Calculated properties

- hexagonal TaN in No. 187, bismuth substituting for nitrogen: PBEsol on r2SCAN geometries (remark: not checked against measurements) solution energy of Bi relative to bulk Bi and N2 13.75 eV
- trigonal Nb2N in No. 162, titanium interstitial: RPBE on r2SCAN geometries (remark: not checked against measurements) dissolution energy of Ti, referenced to bulk Ti 5.91 eV
- tetragonal MoSi2 in No. 139, rhodium interstitial: DFT (r2SCAN) (remark: not checked against measurements; may not be converged with the cell's size) dissolution energy of Rh, referenced to bulk Rh 3.78 eV
- WN in Pm-3m, interstitial He, most stable site, He next to 6 N, He taken from He gas: r2SCAN+rVV10 on rescaled r2SCAN geometries (remark: not checked against measurements) E_sol (no ZPE) 1.44 eV, solution energy E_sol with r²SCAN ZPE 1.57 eV
- hexagonal VN in No. 187, germanium substituting for nitrogen, rich limits from the elemental reference phases or the onset of spontaneous vacancy formation, neglecting secondary compound phases: RPBE on r2SCAN geometries (remark: not checked against measurements) defect formation energy of dissolved Ge, V-rich chemical potentials, bulk Ge reference 4.93 eV, defect formation energy of dissolved Ge, N-rich chemical potentials, bulk Ge reference 6.88 eV
- NbAl3 in I4/mmm, Ge on Al's site, the lowest of the inequivalent sites, rich limits set by the pure elements or spontaneous vacancies, ignoring other compounds: RPBE on r2SCAN geometries (remark: not checked against measurements) defect formation energy of dissolved Ge, Nb-rich chemical potentials, bulk Ge reference -0.07 eV, defect formation energy of dissolved Ge, Al-rich chemical potentials, bulk Ge reference 0.49 eV
- tetragonal IrO2 in No. 136, sulfur interstitial, ground-state configuration, S kicks out O and occupies its site, 1 O neighbours, host O off lattice sites, S supplied by H2S with H2 evolved: RPBE on rescaled r2SCAN geometries (remark: not checked against measurements) E_sol (no ZPE) 4.64 eV, solution energy E_sol with r²SCAN ZPE 4.61 eV
- orthorhombic MoN in No. 62, platinum substituting for molybdenum: optB86b-vdW on r2SCAN geometries (remark: not checked against measurements; the perfect host can distort, which makes this less sure) solution energy of Pt relative to bulk Pt and bulk Mo 3.90 eV
- trigonal Ni2Al3 in No. 164, N trapped at a vacancy of Al, N at V_Al, lowest-energy of the inequivalent Al sites, CN = 4 Al, one Ni shifted from its own sublattice to an Al site, E_f of V_Al included, μ_N from NH3 releasing H2, μ_Al from pure Al: PBEsol on rescaled r2SCAN geometries (remark: not checked against measurements) E_sol (no ZPE) 3.91 eV, solution energy E_sol with r²SCAN ZPE 3.50 eV
- amorphous LaAlO3 network, one He atom, lowest-energy interstitial site of one cell, centre 2.49 Å from the nearest pristine host atom, shortest contact with the host He···O 2.57 Å: PBE0-D3(BJ) on r2SCAN+rVV10 geometries (remark: not checked against measurements; a learned potential made the glass; a lower site may be missing) gas insertion energy E_ins (w.r.t. the free gas, negative for binding) 0.21 eV
- amorphous Ga2O3 network, one Ne atom, lowest-energy interstitial site of one cell, centre 2.72 Å from the nearest pristine host atom, shortest contact with the host Ne···O 2.78 Å: rev-vdW-DF2 on r2SCAN+rVV10 geometries (remark: not checked against measurements; a learned potential made the glass) gas insertion energy E_ins (w.r.t. the free gas, negative for binding) 0.03 eV
- NiAl in Pm-3m, La on Al's site, rich limits set by the pure elements or spontaneous vacancies, ignoring other compounds: RPBE on r2SCAN geometries (remark: not checked against measurements) defect formation energy of dissolved La, Ni-rich chemical potentials, bulk La reference 2.29 eV, defect formation energy of dissolved La, Al-rich chemical potentials, bulk La reference 3.33 eV
- hexagonal ZrB2 in No. 191, palladium interstitial: RPBE on r2SCAN geometries (remark: not checked against measurements; may not be converged with the cell's size; it pushes an atom of B off its site) dissolution energy of Pd, referenced to bulk Pd 7.43 eV
- Ir_i in amorphous Na2Si2O5, net charge -1, Fermi energy at midgap, cell average over ground-state sites: DD-PBE0 on r2SCAN geometries (remark: not checked against measurements; a learned potential made the glass) solution energy relative to a free Ir atom -0.69 eV
- trigonal W2C in No. 162, osmium substituting for tungsten, rich limits from the elemental reference phases or the onset of spontaneous vacancy formation, neglecting secondary compound phases: DFT (r2SCAN) (remark: not checked against measurements) defect formation energy of dissolved Os, W-rich chemical potentials, bulk Os reference 1.12 eV, defect formation energy of dissolved Os, C-rich chemical potentials, bulk Os reference 1.08 eV
- an extra Ag atom in amorphous LaAlO3, charge -1, Fermi level at mid-gap, mean over cells' lowest sites: HSE06 on r2SCAN geometries (remark: not checked against measurements; a learned potential made the glass) solution energy relative to a free Ag atom 1.25 eV
- cubic RuAl in No. 221, calcium substituting for aluminum, rich limits from the elemental reference phases or the onset of spontaneous vacancy formation, neglecting secondary compound phases: PBEsol on r2SCAN geometries (remark: not checked against measurements) defect formation energy of dissolved Ca, Ru-rich chemical potentials, bulk Ca reference 2.26 eV, defect formation energy of dissolved Ca, Al-rich chemical potentials, bulk Ca reference 3.51 eV
- hexagonal Pd2Si in No. 189, chromium substituting for palladium, lowest of the nonequivalent sites, elemental-reference or zero-vacancy-energy bounds for the rich limits, equilibrium with other compounds disregarded: optB86b-vdW on r2SCAN geometries (remark: not checked against measurements) defect formation energy of dissolved Cr, Pd-rich chemical potentials, bulk Cr reference 1.40 eV, defect formation energy of dissolved Cr, Si-rich chemical potentials, bulk Cr reference 0.39 eV
- cubic Mo3Al in No. 223, gold substituting for molybdenum, rich limits from the elemental reference phases or the onset of spontaneous vacancy formation, neglecting secondary compound phases: DFT (r2SCAN) (remark: not checked against measurements) defect formation energy of dissolved Au, Mo-rich chemical potentials, bulk Au reference 1.83 eV, defect formation energy of dissolved Au, Al-rich chemical potentials, bulk Au reference 1.49 eV
- an extra Hf atom in amorphous HfO2, charge +4, Fermi level at mid-gap, mean over cells' lowest sites: HSE06 on r2SCAN geometries (remark: not checked against measurements; a learned potential made the glass; the glass settled further in some cells) solution energy relative to a free Hf atom -11.27 eV
- La_i in amorphous Al3O3N, net charge +1, Fermi energy at midgap, cell average over ground-state sites: r2SCAN+rVV10 on r2SCAN geometries (remark: not checked against measurements; a learned potential made the glass) dissolution energy relative to bulk La -0.97 eV, solution energy relative to a free La atom -5.18 eV
- tetragonal TiAlN2 in No. 141, P trapped at a vacancy of N, P in V_N (3 Al, 3 Ti nearby), solution energy with vacancy formation, μ_P from P2(g), μ_N = elemental N: RPBE on rescaled r2SCAN geometries (remark: not checked against measurements) E_sol (no ZPE) 3.77 eV, solution energy E_sol with r²SCAN ZPE 3.84 eV
- Ti_i in amorphous Zr41Si11N48, optimized from starting points in the largest free-volume pockets, avg. over sites: PBEsol on r2SCAN geometries (remark: not checked against measurements; a learned potential made the glass; an estimate, as the glass settled further at some sites) dissolution energy relative to bulk Ti -0.98 eV
- cubic TiC in No. 225, sodium interstitial: PBEsol on r2SCAN geometries (remark: not checked against measurements; it pushes an atom of C off its site) dissolution energy of Na, referenced to bulk Na 7.15 eV